Relaxed structures from a DFT study of OH adsorbed on Ni/Si-terminated NiSi(111) precovered with 13.0 O per nm²

They can include metastable forms and reference structures, such as a clean host or a free molecule. Learned potentials proposed many of the starting structures, and made any amorphous part.

A slab (HNi42O16Si48), relaxed in rev-vdW-DF2 with the first 51 atoms held:
107
Lattice="12.2077 0 0 -3.6401 9.4845 0 0 0 25" pbc="T T F"
Si 10.925 0.632 6
Si 5.643 3.794 6
Si 0.36 6.955 6
Ni 10.224 2.833 6.214
Ni 4.942 5.995 6.214
Ni -0.341 9.156 6.214
Si 5.426 0.475 6.349
Si 0.144 3.637 6.349
Si 7.069 6.798 6.349
Si 1.746 1.488 6.425
Si 8.671 4.65 6.425
Si 3.389 7.811 6.425
Ni 3.874 2.291 6.56
Ni -1.409 5.453 6.56
Ni 5.516 8.614 6.56
Si 8.455 1.331 6.774
Si 3.172 4.492 6.774
Si -2.11 7.654 6.774
Ni 6.365 2.25 7.511
Ni 1.083 5.412 7.511
Ni 8.008 8.573 7.511
Ni -0.119 1.743 7.78
Ni 6.806 4.905 7.78
Ni 1.523 8.066 7.78
Si 9.998 2.662 8.517
Si 4.716 5.824 8.517
Si -0.567 8.985 8.517
Ni 2.372 1.702 8.731
Ni 9.297 4.863 8.731
Ni 4.015 8.025 8.731
Si 6.102 0.357 8.942
Si 4.499 2.505 8.866
Si 0.82 3.518 8.942
Si -0.783 5.667 8.866
Si 7.745 6.68 8.942
Si 6.142 8.828 8.866
Ni 8.229 1.16 9.077
Ni 2.947 4.321 9.077
Ni -2.336 7.483 9.077
Si 0.603 0.2 9.291
Si 7.528 3.361 9.291
Si 2.246 6.522 9.291
Ni 10.721 1.119 10.028
Ni 5.438 4.28 10.028
Ni 0.156 7.441 10.028
Ni 4.236 0.612 10.296
Ni -1.046 3.773 10.296
Ni 5.879 6.934 10.296
Si 2.147 1.531 11.033
Si 9.072 4.692 11.033
Si 3.789 7.854 11.033
Ni 6.738 0.557 11.21
Ni 8.33 6.872 11.248
Ni 1.413 3.741 11.315
Si 5.261 2.347 11.377
Si -0.099 5.554 11.38
Si -1.768 7.613 11.429
Si 6.909 8.718 11.4
Ni 0.459 0.003 11.492
Ni 7.394 3.084 11.491
Si 3.569 4.568 11.503
Ni 2.074 6.353 11.619
Si 8.869 1.269 11.685
Si -0.343 2.171 11.742
Si 1.384 8.57 11.732
Si 6.653 5.365 11.832
Ni 9.903 3.138 12.459
Ni -0.879 9.352 12.593
Ni 4.53 6.357 12.681
Ni 5.158 8.707 12.712
Ni 3.231 2.593 12.764
Ni -2.035 5.631 12.798
Ni 5.304 3.97 12.942
Ni 4.946 0.99 13.171
Ni 7.907 8.409 13.357
Ni 0.486 5.796 13.509
Si 1.226 2.98 13.592
Si 8.146 5.229 13.809
Ni 0.92 8.173 13.821
Ni 11.45 1.788 13.872
Si -1.109 7.301 13.915
Si 2.651 6.544 14.012
Si -1.13 4.117 14.26
O 7.499 6.64 14.507
Si 1.662 0.067 14.68
Si 8.979 0.203 14.727
O 0.041 0.259 14.678
O 0.547 4.125 14.656
Si 5.831 6.956 14.666
O 7.971 3.9 14.835
Si 4.386 4.575 14.948
Si 6.008 0.103 14.969
O 2.904 5.296 15.058
O 2.536 7.905 15.059
O 7.488 0.698 15.225
O 9.75 1.631 15.177
Si 3.985 1.699 15.205
O -1.744 8.001 15.283
O 2.457 1.164 15.612
O 5.784 8.349 15.601
O 5.403 5.676 15.652
Si 9.058 3.071 15.778
O 4.261 3.2 15.839
O 10.388 4.035 15.759
O 5.008 0.716 16.118
O 8.475 2.769 17.247
H 7.592 3.095 17.482

A slab (HNi42O16Si48), relaxed in rev-vdW-DF2 with the first 51 atoms held:
107
Lattice="12.2077 0 0 -3.6401 9.4845 0 0 0 25" pbc="T T F"
Si 10.925 0.632 6
Si 5.643 3.794 6
Si 0.36 6.955 6
Ni 10.224 2.833 6.214
Ni 4.942 5.995 6.214
Ni -0.341 9.156 6.214
Si 5.426 0.475 6.349
Si 0.144 3.637 6.349
Si 7.069 6.798 6.349
Si 1.746 1.488 6.425
Si 8.671 4.65 6.425
Si 3.389 7.811 6.425
Ni 3.874 2.291 6.56
Ni -1.409 5.453 6.56
Ni 5.516 8.614 6.56
Si 8.455 1.331 6.774
Si 3.172 4.492 6.774
Si -2.11 7.654 6.774
Ni 6.365 2.25 7.511
Ni 1.083 5.412 7.511
Ni 8.008 8.573 7.511
Ni -0.119 1.743 7.78
Ni 6.806 4.905 7.78
Ni 1.523 8.066 7.78
Si 9.998 2.662 8.517
Si 4.716 5.824 8.517
Si -0.567 8.985 8.517
Ni 2.372 1.702 8.731
Ni 9.297 4.863 8.731
Ni 4.015 8.025 8.731
Si 6.102 0.357 8.942
Si 4.499 2.505 8.866
Si 0.82 3.518 8.942
Si -0.783 5.667 8.866
Si 7.745 6.68 8.942
Si 6.142 8.828 8.866
Ni 8.229 1.16 9.077
Ni 2.947 4.321 9.077
Ni -2.336 7.483 9.077
Si 0.603 0.2 9.291
Si 7.528 3.361 9.291
Si 2.246 6.522 9.291
Ni 10.721 1.119 10.028
Ni 5.438 4.28 10.028
Ni 0.156 7.441 10.028
Ni 4.236 0.612 10.296
Ni -1.046 3.773 10.296
Ni 5.879 6.934 10.296
Si 2.147 1.531 11.033
Si 9.072 4.692 11.033
Si 3.789 7.854 11.033
Ni 6.662 0.541 11.167
Ni 1.49 3.684 11.215
Ni 8.32 6.849 11.23
Si -0.051 5.482 11.377
Si 6.779 8.695 11.427
Si 8.782 1.368 11.479
Ni 7.327 3.223 11.486
Si 3.758 4.571 11.532
Ni 2.092 6.203 11.469
Si -1.794 7.685 11.547
Ni -3.298 9.472 11.492
Si -0.394 2.191 11.742
Si 5.251 2.233 11.742
Si 6.587 5.42 11.876
Si 1.41 8.546 11.917
Ni 9.865 3.068 12.414
Ni 2.786 0.075 12.608
Ni -1.916 5.547 12.713
Ni 4.64 6.452 12.68
Ni 4.801 8.993 12.737
Ni 3.324 2.704 12.818
Ni -0.04 7.19 12.897
Ni 10.627 0.634 13.329
Ni 7.093 1.657 13.338
Ni 1.122 1.926 13.284
Ni 5.598 3.949 13.284
Si 1.903 4.641 13.427
Ni 2.232 6.948 13.675
O 7.696 7.327 14.069
Si 6.256 8.069 14.146
O 0.627 3.797 14.18
Si 8.941 6.3 14.287
Si 2.611 9.26 14.25
O 0.071 0.537 14.448
Si 9.587 2.205 14.461
Si -0.973 4.301 14.482
Si -2.154 9.226 14.477
Si 3.612 1.42 14.806
O 8.034 2.439 15.047
Si 7.167 3.913 14.979
Si 4.186 6.815 14.987
O 5.015 0.521 15.07
Si -0.457 6.972 15.098
O -2.226 7.569 15.093
O 8.284 5.108 15.228
O 2.976 7.972 15.326
O 10.578 3.086 15.421
Si 4.694 4.019 15.414
O 2.471 0.47 15.585
O -0.757 5.46 15.641
O 5.56 7.574 15.561
O 3.744 2.743 15.807
O 3.961 5.435 15.857
O 6.13 3.899 16.26
H 0.629 8.561 16.282
O 0.264 7.662 16.369

A slab (Ni42O15Si48), relaxed in rev-vdW-DF2 with the first 51 atoms held:
105
Lattice="12.2077 0 0 -3.6401 9.4845 0 0 0 25" pbc="T T F"
Si 10.925 0.632 6
Si 5.643 3.794 6
Si 0.36 6.955 6
Ni 10.224 2.833 6.214
Ni 4.942 5.995 6.214
Ni -0.341 9.156 6.214
Si 5.426 0.475 6.349
Si 0.144 3.637 6.349
Si 7.069 6.798 6.349
Si 1.746 1.488 6.425
Si 8.671 4.65 6.425
Si 3.389 7.811 6.425
Ni 3.874 2.291 6.56
Ni -1.409 5.453 6.56
Ni 5.516 8.614 6.56
Si 8.455 1.331 6.774
Si 3.172 4.492 6.774
Si -2.11 7.654 6.774
Ni 6.365 2.25 7.511
Ni 1.083 5.412 7.511
Ni 8.008 8.573 7.511
Ni -0.119 1.743 7.78
Ni 6.806 4.905 7.78
Ni 1.523 8.066 7.78
Si 9.998 2.662 8.517
Si 4.716 5.824 8.517
Si -0.567 8.985 8.517
Ni 2.372 1.702 8.731
Ni 9.297 4.863 8.731
Ni 4.015 8.025 8.731
Si 6.102 0.357 8.942
Si 4.499 2.505 8.866
Si 0.82 3.518 8.942
Si -0.783 5.667 8.866
Si 7.745 6.68 8.942
Si 6.142 8.828 8.866
Ni 8.229 1.16 9.077
Ni 2.947 4.321 9.077
Ni -2.336 7.483 9.077
Si 0.603 0.2 9.291
Si 7.528 3.361 9.291
Si 2.246 6.522 9.291
Ni 10.721 1.119 10.028
Ni 5.438 4.28 10.028
Ni 0.156 7.441 10.028
Ni 4.236 0.612 10.296
Ni -1.046 3.773 10.296
Ni 5.879 6.934 10.296
Si 2.147 1.531 11.033
Si 9.072 4.692 11.033
Si 3.789 7.854 11.033
Ni 6.696 0.547 11.153
Ni 1.485 3.679 11.231
Ni 8.298 6.851 11.249
Si -0.015 5.451 11.318
Si -1.863 7.755 11.45
Ni 0.31 0.009 11.496
Si 8.8 1.397 11.503
Ni 7.35 3.213 11.512
Si 3.723 4.589 11.536
Ni 2.111 6.237 11.507
Si 6.738 8.719 11.464
Si 5.223 2.246 11.648
Si -0.437 2.176 11.765
Si 6.577 5.451 11.87
Si 1.463 8.577 11.934
Ni 9.887 3.099 12.499
Ni 2.824 0.118 12.609
Ni -0.102 7.239 12.592
Ni -1.883 5.536 12.731
Ni 4.586 6.465 12.701
Ni 3.315 2.695 12.813
Ni 4.762 9.064 12.818
Ni 5.53 3.979 13.188
Ni 1.103 1.837 13.276
Ni 10.709 0.564 13.415
Ni 6.785 1.741 13.363
Si 1.837 4.5 13.489
Ni 1.835 6.736 13.879
Si 2.745 8.978 14.083
O 0.574 3.607 14.223
Si 8.854 6.269 14.207
O 7.635 7.34 14.189
Si 6.155 8.023 14.216
O 0.231 0.471 14.542
Si 9.539 2.059 14.482
Si -1.033 4.085 14.521
Si -2.014 9.126 14.497
Si -0.596 6.624 14.582
Si 3.781 1.198 14.713
O 5.371 0.622 14.805
Si 7.146 3.829 14.864
O 7.976 2.344 14.999
Si 4.12 6.646 14.968
O -2.177 7.455 15.029
O 8.263 5.019 15.116
Si 4.628 3.885 15.314
O 2.87 7.76 15.3
O 10.495 2.935 15.51
O 2.792 0.141 15.565
O -0.748 5.345 15.605
O 5.452 7.435 15.599
O 3.782 2.539 15.706
O 3.854 5.255 15.816
O 6.085 3.842 16.122
